Q: What does r²SCAN give for the (11$\bar{2}$1) surface of Ti$_2$Ge (P$\bar{6}$2m)?
A: The surface energy is 1.96 J/m2.

Q: What does r²SCAN give for the (010) surface of TlBa$_7$(O$_2$)$_8$ (Fmm2)?
A: The surface energy is 0.32 J/m2.

Q: What does r²SCAN give for the (110) surface of PtCd (P4/mmm)?
A: The surface energy is 1.29 J/m2.

Task: estimate the r²SCAN result for the (0001) surface of Gd$_{15}$LuCu$_{16}$O$_{48}$ (R3) (remark: may be polar).
Answer: surface energy 1.47 J/m2

Q: What does r²SCAN+rVV10 give for the (10$\bar{1}$1) surface of ScBe$_2$ (P6/mmm)?
A: The surface energy is 1.51 J/m2.

Task: estimate the r²SCAN result for the (011) facet of orthorhombic lithium aluminum diselenide (Pna21, #33).
Answer: surface energy 0.54 J/m2

Task: estimate the r²SCAN+rVV10 result for the (110) surface of Nb$_5$S$_4$ (I4/m).
Answer: surface energy 1.14 J/m2

Task: estimate the r²SCAN+rVV10 result for the (100) surface of BaAu2Zn2 (P4/nmm).
Answer: surface energy 0.92 J/m2

Task: estimate the r²SCAN+U result for the (110) surface of NiGa2O4 (Imma).
Answer: surface energy 1.61 J/m2

Q: What does r²SCAN+rVV10 give for the (001) surface of NbV$_5$C$_3$ (C2/m)?
A: The surface energy is 3.04 J/m2.

Task: estimate the r²SCAN result for the (210) surface of B2 OsAl.
Answer: surface energy 2.84 J/m2

Task: estimate the r²SCAN result for the (10$\bar{1}$) surface of Y$_3$NiPt (P2$_1$/m) (spin-paired calculation).
Answer: surface energy 1.06 J/m2

Task: estimate the r²SCAN+rVV10 result for the (102) surface of GaSb (gallium antimonide) (P4/nmm).
Answer: surface energy 0.43 J/m2

Q: What does r²SCAN give for the (131) surface of BaPd$_3$Au$_2$ (Cmmm)?
A: The surface energy is 1.09 J/m2.

Task: estimate the r²SCAN result for the (101) surface of Tl24Hg7CdBr40 (I-4m2).
Answer: surface energy 0.12 J/m2

Task: estimate the r²SCAN+rVV10 result for the (0001) surface of Zr2B (R-3m).
Answer: surface energy 1.96 J/m2